{"compound": "clean (110) surface of molybdenum in comparison with amorphous SiO₂ bearing 4.1 OH per square nanometer", "system": "initial uptake of Mo(CO)6 after the inhibitor pyridine (100 Pa; a layer with a one-molecule gap in each cell wherever it stays), precursor gas at 10 Pa", "method": "transition-state theory on optB88-vdW//r2SCAN+rVV10 (no better than guessing on published processes)", "remark": "r2SCAN+rVV10 missed its lab check on sticking probabilities; first steps on ideal surfaces, not a film's selectivity; one patch of a glass that a learned potential made; the slab has a lower form; this approach missed its lab check on selectivity; uptake on Mo(110) is rough", "log10 of the uptake rate on Mo(110) over that on SiO2 (150 °C)": 4.0, "log10 of the uptake rate on Mo(110) over that on SiO2 (250 °C)": 3.0, "log10 of the uptake rate on Mo(110) over that on SiO2 (350 °C)": 2.0}
{"compound": "layered hexagonal phase of AlN with a scandium cation fraction of 25%, constrained to stay flat", "system": "unstressed, disorder represented by a single Al₃₆Sc₁₂N₄₈ quasirandom cell", "method": "HSE06 on r2SCAN+rVV10 geometries", "remark": "not checked against measurements", "energy relative to the wurtzite phase [meV per formula unit]": 109.7}
{"compound": "amorphous WO3 with 4.1 OH per nm² (a model of tungsten's native oxide)", "system": "reaction O-H* + MoOCl4 → O-MoOCl3* + HCl, 1.46 nm² cell", "method": "r2SCAN+rVV10", "remark": "this method missed its lab check on barriers; a lower path may exist; one patch of a glass that a learned potential made; the saddle may be that of another motion", "activation barrier (from the adsorbed state) [eV]": 0.88, "transition-state energy (relative to the separated reactants) [eV]": -0.10}
{"compound": "gaseous ZrH", "system": "name: zirconium monohydride", "method": "ωB97M-V without VV10//ωB97X-D3(BJ)", "remark": "a ground state's spin is unsure", "dipole moment [D]": 2.93}
{"compound": "bare MgO(100)", "system": "C atom (bonded to 3 H and Ga; one of 3 alike) of intact adsorbed GaMe3, coverage 0.71 per nm²", "method": "r2SCAN+rVV10", "shortest bond length C-H [Å]": 1.09, "longest bond length C-H [Å]": 1.10, "bond length C-Ga [Å]": 1.99, "height above the adsorbate-free surface's top heavy atom [Å]": 2.8}
{"compound": "initially bare RuAl(110), after adsorbing 23.9 F per nm²", "system": "removal of one surface atom as Ru(g), 1.00 nm² cell", "method": "rev-vdW-DF2//r2SCAN+rVV10", "remark": "not checked against measurements; a rebuilt layer, which a real surface needn't reach; an upper bound; r2SCAN+rVV10's magnetism here may be an artefact", "removal energy (at the easiest site found, with any ligands taken from the surface) [eV]": 6.83}
{"compound": "otherwise H-covered Si(110)", "system": "reaction Si3H8(g) → Si3H7* + H* (dissociative adsorption) at two bonded surface atoms (bare Si and bare Si), 1.25 nm² cell", "method": "rev-vdW-DF2//r2SCAN+rVV10", "remark": "r2SCAN+rVV10 missed its lab check on barriers", "activation barrier (from the adsorbed state) [eV]": 0.45, "transition-state energy (relative to the separated reactants) [eV]": -0.22, "reverse barrier [eV]": 2.12, "overall barrier (largest rise from any state to a later one) [eV]": 0.45}
{"compound": "an isolated pair of neutral In and Au atoms", "system": "lowest electronic state found, spin-unrestricted", "method": "scalar-relativistic ωB97M-V", "remark": "unlike r2SCAN's", "net number of unpaired spins (0.6 Å apart)": 2}
{"compound": "a shorted capacitor of wurtzite AlN (0001) between Al(111) electrodes", "system": "6 cation planes thick, fcc Al strained to fit the film, abrupt single-domain model", "method": "RPBE on r2SCAN+rVV10 geometries", "remark": "the same calculation in r2SCAN+rVV10 missed its lab check; the film is so thin that its interfaces distort its middle; an electrode reconstructed; includes any change in the interface's bonding", "change in the electron barrier on polarization switching (pointing away from the electrode minus toward it) [eV]": -0.09}
{"compound": "unsupported (11-20) nanosheet of 10 cation layers taken from the wurtzite polymorph of AlN (P6_3mc)", "system": "bare slab subjected to a biaxial strain of -2%", "method": "one-shot HSE06 on r2SCAN+rVV10 orbitals and geometries", "remark": "this method missed its lab check; the k-mesh can miss a band edge", "ionisation energy (from the bulk band edge, mean of both faces) [eV]": 6.63}
{"compound": "wurtzite ZnO", "system": "substitutional Ni on the Zn site, charge state +1, 3 unpaired electrons, free-carrier scattering neglected, directionally averaged", "method": "r2SCAN + T-matrix and Boltzmann transport", "remark": "this method missed its lab check on dopants that give free carriers; the defect's scattering is probably a little low; leaves out scattering by the defect's spin or reorientation", "lattice thermal conductivity at 300 K (1e17 defects/cm³) [W/(m K)]": 48.1, "lattice thermal conductivity at 300 K (1e18 defects/cm³) [W/(m K)]": 48.1, "lattice thermal conductivity at 300 K (1e19 defects/cm³) [W/(m K)]": 47.7, "lattice thermal conductivity at 300 K (1e20 defects/cm³) [W/(m K)]": 44.3, "lattice thermal conductivity at 300 K (1e21 defects/cm³) [W/(m K)]": 29.4}
{"compound": "gaseous InH(OMe)2", "system": "name: hydridodimethoxoindium", "method": "ωB97M-V//ωB97X-D3(BJ)", "remark": "not checked against measurements", "vertical ionization energy [eV]": 9.63, "adiabatic ionization energy (the cation is rearranged) [eV]": 8.24, "adiabatic electron affinity [eV]": 1.00, "anion vertical detachment energy [eV]": 2.00}
{"compound": "layered hexagonal (held flat) AlN with Zn on 25% of the cation sites and Ti on 25% of the cation sites", "system": "stress-free, one quasi-random Al24Zn12Ti12N48 cell", "method": "r2SCAN+rVV10", "effective coordination number of Al": 4.5, "mean bond length of Al [Å]": 1.951, "effective coordination number of Zn": 4.6, "mean bond length of Zn [Å]": 2.077, "effective coordination number of Ti": 4.5, "mean bond length of Ti [Å]": 1.974}
{"compound": "Cl occupying the oxygen site in a-InGaZnO₄ cooled from the melt at 3 K/ps", "system": "charge -1, as a chloride ion, with two electrons trapped near it, with Cl bonded to Ga at 2.50 Å, In at 2.52 Å, Zn at 2.53 Å, In at 2.73 Å", "method": "DFT-r2SCAN", "remark": "a learned potential made the glass", "highest harmonic wavenumber of the defect's atoms, with the host held [cm-1]": 267, "Bader charge of that Cl [e]": -0.63}
{"compound": "monoclinic HfO₂", "system": "oxygen divacancy, charge -1, spin 1/2, on the O site with 4 Hf at a mean 2.20 Å and the O site with 4 Hf at a mean 2.20 Å, about Ci symmetry, nucleus: Hf with 6 O at 2.04 to 2.26 Å, 3.32 Å from the atom with the most spin, mean of 2 alike", "method": "PBEsol on HSE06 geometries", "remark": "hardly checked against measurements for such a metal; the orbital term is left out, and may be large; the isotropic part lacks core polarization", "isotropic ¹⁷⁷Hf hyperfine coupling a [MHz]": -8.51, "axial ¹⁷⁷Hf hyperfine coupling b (A∥ = a + 2b) [MHz]": 3.12}
{"compound": "bare (111)-oriented Cu₂O surface", "system": "ordered monolayer of the amine C10H6F17N (R-NH2 → RNH2*, R = 1H,1H,2H,2H-perfluorodecyl), 2-molecule cell, 2.15 molecules/nm²", "method": "r2SCAN+rVV10 on rev-vdW-DF2 geometries", "remark": "not checked against measurements; a non-stoichiometric surface may be more stable; includes a rearrangement of the surface", "reaction energy per molecule (from the uncoated surface and the gas, negative if favourable) [eV]": -2.57}